At the DFT-PBE level, SnBi2Te4 [No. 119] (+1% uniaxial strain along [001]) shows a lattice constant a of 6.320 angstrom, a lattice constant c of 12.70 angstrom, a D_calc of 6.854 g/cm3, a ⟨d_NN⟩ of 3.157 angstrom, a minimum first-shell distance around Bi of 3.152 angstrom and a longest center-to-vertex distance in the Bi coordination polyhedron of 3.163 angstrom. In the lab, unstrained SnBi2Te4 (trigonal, R-3m) shows a density of 7.49 g/cm³ (calculated from lattice parameters).